| Crystal | System | Method | Remark | Result |
|---|---|---|---|---|
| Ga-Zn-O in the amorphous phase (Ga:Zn at. ratio 2:1) | O atom (bonded to 2 Ga and 1 Zn at 1.82 to 1.94 Å) (the lower in coupling of 2 such), defect-free, melt-quenched sample 3 | r2SCAN with semicore states | such values missed their lab check; a learned potential made the glass | ¹⁷O QCC (C_Q) 3.88 MHz |
| amorphous In-Ga-Zn oxide (In:Ga:Zn = 1:1:2) | O atom (bonded to 2 In and 2 Ga; 3.94 Å from the defect) at an O vacancy with one H 2.1 Å away (charge -1; as H on metal; the missing O was bonded to 2 Ga and 1 Zn; the metals nearest to the vacant site are Ga at 1.4 Å, Ga at 1.4 Å, Zn at 2.1 Å, In at 3.1 Å and Zn at 3.1 Å) | r2SCAN | such values missed their lab check; a learned potential made the glass; metals trap two of the electrons, and in HSE06 such forms are almost never as stable as charge +1 | ¹⁷O QCC (C_Q) 3.99 MHz; quadrupole asymmetry parameter η 0.53 |
| In-Ga-O in the amorphous phase (In:Ga at. ratio 1:5) | O atom (bonded to 2 In and 1 Ga; 2.98 Å from the defect) at an O vacancy (charge 0; the missing O was bonded to 1 In and 2 Ga; nearest metals Ga at 1.3 Å, Ga at 1.4 Å, In at 2.6 Å, Ga at 3.3 Å and In at 3.7 Å) | HSE06 on r2SCAN geometries | such values missed their lab check; a learned potential made the glass | ¹⁷O QCC (C_Q) 5.00 MHz |
| amorphous 2:3:1 indium-gallium-zinc oxide | O atom (bonded to 1 In, 1 Ga and 1 Zn; 3.58 Å from the defect) at an O vacancy holding two H (charge +2; as one H on metal and a hydroxyl; the missing O was bonded to 1 In and 2 Ga; nearest metals Ga at 1.8 Å, In at 2.2 Å, Ga at 2.5 Å, Ga at 3.4 Å and Ga at 3.8 Å) | HSE06 on r2SCAN geometries | such values missed their lab check; a learned potential made the glass | ¹⁷O QCC (C_Q) 6.15 MHz |
| amorphous 1:3:2 indium-gallium-zinc oxide | O atom (bonded to 2 Ga and 2 Zn; 3.05 Å from the defect) at an O vacancy (charge 0; the missing O was bonded to 2 Ga and 1 Zn; nearest metals Ga at 1.5 Å, Ga at 1.6 Å, Zn at 1.9 Å, Ga at 3.5 Å and Zn at 3.5 Å) | HSE06 on r2SCAN geometries | such values missed their lab check; a learned potential made the glass | ¹⁷O QCC (C_Q) -2.93 MHz |
| amorphous 3:2:1 indium-gallium-zinc oxide | O atom (bonded to 3 In; 2.92 Å from the defect) at an O vacancy holding one H (charge +1; as H on metal; the missing O was bonded to 4 In; nearest metals In at 2.0 Å, In at 2.2 Å, In at 2.2 Å, In at 2.3 Å and Ga at 3.3 Å) | LAK on r2SCAN geometries | such values missed their lab check; a learned potential made the glass; the sign means little, as η is near 1 | ¹⁷O QCC (C_Q) 4.90 MHz |
| amorphous In-Zn oxide (In:Zn = 1:3) | O atom (bonded to 2 In and 1 Zn at 1.94 to 2.14 Å), defect-free, quenched sample 5 | LAK on r2SCAN geometries | such values missed their lab check; a learned potential made the glass; the sign means little, as η is near 1 | ¹⁷O QCC (C_Q) 3.51 MHz |
| Ga-Zn-O in the amorphous phase (Ga:Zn at. ratio 1:5) | O atom (bonded to 5 Zn at 1.95 to 2.27 Å), defect-free, melt-quenched sample 7 | r2SCAN with semicore states | such values missed their lab check; a learned potential made the glass; the sign means little, as η is near 1 | ¹⁷O QCC (C_Q) -3.19 MHz |
| amorphous In-Ga oxide (In:Ga = 3:1) | O atom (bonded to 4 In at 2.10 to 2.33 Å), defect-free, quenched sample 6 | LAK on r2SCAN geometries | such values missed their lab check; a learned potential made the glass | ¹⁷O QCC (C_Q) 1.46 MHz |
| In-Zn-O in the amorphous phase (In:Zn at. ratio 5:1) | O atom (bonded to 3 In; to 4 In without the defect; 2.87 Å from the defect) at interstitial H (charge -1; as H on metal; nearest metals In at 1.9 Å, In at 1.9 Å, In at 3.2 Å, In at 3.2 Å and In at 3.5 Å) | LAK on r2SCAN geometries | such values missed their lab check; a learned potential made the glass; usually not the lowest form at this charge; includes a lasting rearrangement of the glass | ¹⁷O QCC (C_Q) 2.70 MHz |
| amorphous Ga-Zn oxide (Ga:Zn = 1:2) | O atom (bonded to 2 Ga and 1 Zn; 3.70 Å from the defect) at an O vacancy holding two H (charge +2; as one H on metal and a hydroxyl; the missing O was bonded to 1 Ga and 3 Zn; nearest metals Zn at 1.7 Å, Zn at 2.0 Å, Zn at 2.9 Å, Ga at 3.0 Å and Zn at 3.1 Å) | r2SCAN | such values missed their lab check; a learned potential made the glass; includes a lasting rearrangement of the glass | ¹⁷O QCC (C_Q) 5.03 MHz; quadrupole asymmetry parameter η 0.28 |
| amorphous In-Zn oxide (In:Zn = 2:1) | O atom (bonded to 2 In and 1 Zn; 3.36 Å from the defect) at interstitial H (charge +1; as a hydroxyl; nearest metals Zn at 2.3 Å, Zn at 2.4 Å, In at 2.7 Å, Zn at 2.9 Å and In at 2.9 Å) | HSE06 on r2SCAN geometries | such values missed their lab check; a learned potential made the glass | ¹⁷O QCC (C_Q) 5.49 MHz |
| Ga-Zn-O in the amorphous phase (Ga:Zn at. ratio 1:1) | O atom (bonded to 1 Ga and 2 Zn at 1.90 to 1.91 Å), defect-free, melt-quenched sample 8 | r2SCAN with semicore states | such values missed their lab check; a learned potential made the glass | ¹⁷O QCC (C_Q) 4.34 MHz |
| amorphous In-Ga-Zn oxide (In:Ga:Zn = 4:2:3) | O atom (bonded to 2 Ga and 1 Zn; 3.30 Å from the defect) at an O vacancy holding one H (charge -1; as H on metal; the missing O was bonded to 1 In, 1 Ga and 1 Zn; nearest metals Ga at 1.8 Å, Zn at 2.5 Å, In at 2.6 Å, Zn at 3.0 Å and In at 3.5 Å) | LAK on r2SCAN geometries | such values missed their lab check; a learned potential made the glass; it may ionize in a larger cell; metals trap two of the electrons, and in HSE06 such forms are almost never as stable as charge +1 | ¹⁷O QCC (C_Q) 4.15 MHz |
| amorphous In-Ga-Zn oxide (In:Ga:Zn = 4:1:1) | O atom (bonded to 3 In and 1 Zn; 3.91 Å from the defect) at an O vacancy with one H 3.5 Å away (charge -1; as H on metal; the missing O was bonded to 2 In and 1 Ga; the metals nearest to the vacant site are In at 1.7 Å, In at 1.8 Å, In at 2.1 Å, In at 3.0 Å and In at 3.6 Å) | r2SCAN | such values missed their lab check; a learned potential made the glass; it may ionize in a larger cell; metals trap two of the electrons, and in HSE06 such forms are almost never as stable as charge +1 | ¹⁷O QCC (C_Q) 2.42 MHz; quadrupole asymmetry parameter η 0.85 |
| amorphous 1:4:1 indium-gallium-zinc oxide | O atom (bonded to 2 Ga and 1 Zn at 1.80 to 2.19 Å), defect-free, melt-quenched sample 4 | LAK on r2SCAN geometries | such values missed their lab check; a learned potential made the glass | ¹⁷O QCC (C_Q) 6.01 MHz |